DFT results

[DFT (PBEsol)] Ti-W-Pt-Al compound TiWPt2Al4 (Pmm2), neutral V_Al defect (site 2 of 4), 32-atom cell, μi = μi(pure element): formation enthalpy = 2.4 eV
[DFT-LDA] Ti-Nb-Mo compound Ti2Nb5Mo (I4/mmm), W_Nb defect (14-fold site), 1 out of 20 (remark: doubtful: it includes the strain energy of another functional's geometry): substitutional energy = -0.1 eV
[rVV10] In2Ga2S3Te (P3m1), I_S defect (site 1 of 3), 1 out of 12 (remark: doubtful): substitutional energy = 0.9 eV
[r2SCAN meta-GGA] Zr3Ti4NiSi8 (Pm), neutral Ti vacancy (7-fold site), 32-atom cell: avg. 1NN radial relaxation around the defect (+ outward, − inward) = -0.011 Å, maximum change in position of a host atom = 0.077 Å
[mBEEF] Cs2MnSnTe4 (P-1), Bi substituting for Mn, 1 in 4 (remark: doubtful: it includes the strain energy of another functional's geometry): substitutional energy = 1.8 eV
[r2SCAN meta-GGA] scandium indium gallium nitride ScIn2Ga3N6 (P3m1), Pb_Ga defect (site 2 of 3), with 16.7% lead: lattice parameter a = 3.398 Å, cell parameter along the c axis = 16.67 Å, avg. dopant–NN distance (4 neighbors) = 2.304 Å, ΔV/V (per-atom volumes) = 4.694 %
[HSE06 hybrid DFT] magnesium rhodium boride MgRh3B (Pm-3m): near-Fermi-level density of states (DOS, window half-width ≈ 0.4 eV) = 0.507 states/eV per atom
[r2SCAN meta-GGA] BaCu2O2 (I41/amd), H substituting for O, 1 in 12: substitutional energy = 4.5 eV
[HSE06 hybrid DFT] Ti2TaSiGe5 (C2): volume per atom = 15 Å³/atom
[r2SCAN meta-GGA] U-Co-Sn compound UCoSn (P-62m), (10-10) face, 12.0 Å thick film (remark: doubtful): near-Fermi-level density of states (DOS, window half-width ≈ 0.2 eV) = 0.658 states/eV per atom, spin polarization around the Fermi energy = 71.32 %, maximum atom-resolved spin moment = 2.735 μB
[r2SCAN meta-GGA] (100) CrB-type ScSi surface, 7.9 Å thick film: near-Fermi-level density of states (DOS, window half-width ≈ 0.2 eV) = 0.843 states/eV per atom
[HISS] V-Ru compound V2Ru, (0001) thin film, around 13 Å thick, {111} surface in the parent cubic setting, substitutional Ta on the outermost V sites: near-Fermi-level density of states (DOS, window half-width ≈ 0.2 eV) = 0.548 states/eV per atom
[HSE06 hybrid DFT] In3NPSb (Cm), neutral V_In defect (site 6 of 6), 36-atom cell, μi = μi(pure element) (remark: doubtful: it includes the strain energy of another functional's geometry): formation enthalpy = 3.6 eV
[PET-OMAD-S (machine-learned potential)] Ba-Au-Ag-Ga compound BaAu2AgGa (I-4m2): compression modulus = 67 GPa
[r2SCAN meta-GGA] La-Ni-Ga compound LaNiGa3 (I-4m2), (100) face, 8.4 Å thick film: work function φ = 3.8 eV
[HSE06 hybrid DFT] Hf2CrN3 (Immm), (001) surface, 9.2 Å film: work function φ = 3.7 eV
[HISS] silver telluride Ag2Te3 (Immm), (001) face, 9.9 Å thick film: computed band-gap energy = 0.0 eV
[DFT (PBEsol)] Hf2Te3 (R-3), Br substituting for Te, 1 in 18: near-Fermi-level density of states (DOS, window half-width ≈ 0.4 eV) = 0.472 states/eV per atom
[r2SCAN+SOC] Nb-Mo-Ga compound Nb2MoGa2 (P4/mbm): near-Fermi-level density of states (DOS, window half-width ≈ 0.2 eV) = 0.328 states/eV per atom
[HSE06 hybrid DFT] baddeleyite TiO2: computed band-gap energy = 3.8 eV [measured: TiO2 (TiO2(B)): band gap = 3.0 eV (n-type)]
[DFT (PBEsol)] Ba-Pt-Au-Ga compound Ba2Pt3AuGa4 (P-4m2), Pd_Pt defect (4-fold site), 1 out of 12: substitutional energy = 0.1 eV
[r2SCAN+rVV10] Y-Ni-Ga compound YNiGa2 (Cmcm): computed band-gap energy = 0.0 eV
[r2SCAN+rVV10] BaVS2O8 (R-3), Cr_V defect, 1 out of 4: computed largest eigenvalue gap in the neighborhood of the Fermi level = 1.656 eV, computed gap between the highest occupied and lowest unoccupied levels = 1.110 eV
[DFT (PBEsol)] (11-20) ZrNbCGe surface (P-3m1), 6.5 Å thick film: work function φ = 3.7 eV